Computed values

Within PBEsol, rhombohedral W6AgSe8 in R-3 is found to have an enthalpy of formation of -0.30 eV atom⁻¹.